First-principles data

bare, unpassivated ($\bar{1}$11) surface of the monoclinic polymorph of HfO$_2$, C atom (bonded to 2 H, C and Ga; C-C 1.53 Å, C-Ga 2.00 Å) of intact adsorbed GaEt3, coverage 0.76 per nm² by r2SCAN ΔSCF on r2SCAN+rVV10 geometries (remark: its lab check passed, but had no case like this) => core-level C 1s binding energy (from the vacuum level of the adsorbate-free surface, calibrated to one measured line) 288.71 eV
gaseous hexafluoroacetylacetone (enol) (Hhfac), C atom (bonded to O and 2 C; C-O 1.23 Å, C-C 1.43 to 1.54 Å), isolated molecule by HSE06 ΔSCF on r2SCAN+rVV10 geometries => core-level C 1s binding energy (from the vacuum level, calibrated to one measured line) 294.73 eV, core-level C 1s binding-energy shift (relative to C bonded to 4 H in gaseous CH4) 3.89 eV
clean Ru(0001), C atom (bonded to H, 2 C and Ru, and to Ru of the surface; one of 2 alike) of intact adsorbed (benzene)(1,3-cyclohexadiene)ruthenium, coverage 0.99 per nm² by RPBE ΔSCF on r2SCAN+rVV10 geometries (remark: its lab check passed, but had no case like this; partly dissociated, with a bond stretched by over 18%; at best metastable, as a reacted form is lower) => core-level C 1s binding energy (from the Fermi level, calibrated to one measured line) 284.31 eV
α-cristobalite SiO$_2$(101) surface with 4.9 single silanol groups per nm², C atom (in a molecule with no bond to the surface; bonded to 3 H and C; one of 3 alike) of intact adsorbed tBuCOOH, coverage 0.61 per nm² by HSE06 ΔSCF on r2SCAN+rVV10 geometries (remark: its lab check passed, but had no case like this) => core-level C 1s binding energy (from the vacuum level of the adsorbate-free surface, calibrated to one measured line) 290.61 eV
clean MgO(100), C atom (in C2H3O2; bonded to 3 H and C) of reacted acetic acid (split into C2H3O2 (on Mg) and H (on O)), coverage 0.71 per nm² by HSE06 ΔSCF on r2SCAN+rVV10 geometries (remark: other products may be lower) => core-level C 1s binding energy (from the vacuum level of the adsorbate-free surface, calibrated to one measured line) 289.87 eV
AlN(10$\bar{1}$0) with one NH$_2$ on each surface Al atom and one H on each surface N atom, C atom (in C3H9Si; bonded to 3 H and Si; one of 3 alike) of the adsorbed product of the step N-H* + SiMe3(NMe2) → N-SiMe3* + HNMe2, coverage 1.08 per nm² by r2SCAN ΔSCF on r2SCAN+rVV10 geometries (remark: its lab check passed, but had no case like this; the product may have lower forms) => core-level C 1s binding energy (from the vacuum level of the adsorbate-free surface, calibrated to one measured line) 288.34 eV
(0001) surface of β-Si$_3$N$_4$ with NH$_2$ and NH coverages of 6.0 and 6.0 nm⁻², C atom (in C6H15O3Si; bonded to 3 H and C; one of 3 alike) of the adsorbed product of the step N-H* + Si(OEt)4 → N-Si(OEt)3* + EtOH, coverage 0.67 per nm² by PBEsol ΔSCF on r2SCAN+rVV10 geometries (remark: its lab check passed, but had no case like this; the product may have lower forms) => core-level C 1s binding energy (from the vacuum level of the adsorbate-free surface, calibrated to one measured line) 289.30 eV
(111)-oriented TiN with O on every N site of the next growth layer and H attached to one of every three such O atoms, C atom (bonded to 2 H, C and Ga; one of 3 alike) of intact adsorbed GaEt3, coverage 1.08 per nm² by PBEsol ΔSCF on r2SCAN+rVV10 geometries (remark: its lab check passed, but had no case like this; an idealized termination; the hole is probably overscreened in this small cell) => core-level C 1s binding energy (from the Fermi level, calibrated to one measured line) 284.18 eV
amorphous Al2O3 with 7.2 OH per nm², C atom (bonded to 2 H and 2 C) of intact adsorbed EtCOOH, coverage 0.90 per nm² by PBEsol ΔSCF on r2SCAN+rVV10 geometries (remark: one small patch, and a learned potential made the glass; the surface is metastable, as it has a lower form) => core-level C 1s binding energy (from the vacuum level of the adsorbate-free surface, calibrated to one measured line) 291.11 eV
Si(100)-(2×1):H with H–Si–Si–H dimers, C atom (in C2H6N; bonded to 3 H and N; one of 2 alike) of the adsorbed product of the step Si-H* + HfCp(NMe2)3 → Si-NMe2* + HfH(C5H5)(NMe2)2, coverage 0.85 per nm² by HSE06 ΔSCF on r2SCAN+rVV10 geometries (remark: the product may have lower forms) => core-level C 1s binding energy (from the vacuum level of the adsorbate-free surface, calibrated to one measured line) 290.13 eV
bare, unpassivated amorphous InGaZnO$_4$, C atom (bonded to 3 H and C; 0.7 Å above the adsorbate-free surface's top heavy atom) of intact adsorbed AlEt3, coverage 0.86 per nm² by PBEsol ΔSCF on r2SCAN+rVV10 geometries (remark: its lab check passed, but had no case like this; one small patch, and a learned potential made the glass; at best metastable, as a reacted form is lower) => core-level C 1s binding energy (from the vacuum level of the adsorbate-free surface, calibrated to one measured line) 290.87 eV
gaseous tetrakis(tert-butoxo)tin (Sn(OtBu)4), C atom (bonded to 3 H and C; one of 12 alike), isolated molecule by r2SCAN ΔSCF on r2SCAN+rVV10 geometries => core-level C 1s binding energy (from the vacuum level, calibrated to one measured line) 290.06 eV, core-level C 1s binding-energy shift (relative to C bonded to 4 H in gaseous CH4) -0.78 eV, initial-state part of the C 1s shift (relative to C bonded to 4 H in gaseous CH4) 0.12 eV, final-state (screening) part of the C 1s shift (relative to C bonded to 4 H in gaseous CH4) -0.90 eV
bare Mo(110), C atom (bonded to O and Mo; one of 3 alike) of intact adsorbed Mo(CO)6, coverage 0.89 per nm² by RPBE ΔSCF on r2SCAN+rVV10 geometries (remark: its lab check passed, but had no case like this; partly dissociated, with a bond stretched by over 18%) => core-level C 1s binding energy (from the Fermi level, calibrated to one measured line) 285.85 eV
bare CoSi$_2$(111) slab whose topmost trilayer is Si–Co–Si, C atom (bonded to 3 H and C; one of 4 alike) of intact adsorbed Zr(NEtMe)4, coverage 0.91 per nm² by r2SCAN ΔSCF on r2SCAN+rVV10 geometries (remark: its lab check passed, but had no case like this) => core-level C 1s binding energy (from the Fermi level, calibrated to one measured line) 285.06 eV
clean NiAl(110), C atom (bonded to 3 H and Al, and to Al of the surface) of intact adsorbed AlMe3, coverage 1.08 per nm² by PBEsol ΔSCF on r2SCAN+rVV10 geometries (remark: its lab check passed, but had no case like this) => core-level C 1s binding energy (from the Fermi level, calibrated to one measured line) 283.49 eV
clean RuAl(110), C atom (bonded to 3 H and S) of intact adsorbed MeSH, coverage 1.00 per nm² by r2SCAN ΔSCF on r2SCAN+rVV10 geometries (remark: its lab check passed, but had no case like this; at best metastable, as a reacted form is lower) => core-level C 1s binding energy (from the Fermi level, calibrated to one measured line) 285.01 eV